Computed values

| formula | symmetry | functional | remark | result |
|---|---|---|---|---|
| Zn2RhBa | R-3m | BEEF-vdW | - | computed energy gap 0.00 eV |
| LaNiIn3 | I-4m2 | DFT-r2SCAN | - | ΔHf -0.33 eV atom⁻¹ |
| AlYMgSi2 | P3m1 | PET-OMat-S (machine-learned potential) | - | lowest Γ-point phonon frequency excluding acoustic modes (imaginary reported as negative) 148.7 1/cm |
| C2ZnN2S2 | P2_1/c | MACE-MPA-0+D3(BJ) (machine-learned potential) | without LO-TO splitting | highest optical phonon frequency at Γ 2144 1/cm |